First-principles data

CuIn2AsTe2 (I-4m2), (1 0 0) surface, 8.7 Å film | HSE06 hybrid DFT | EA 3.97 eV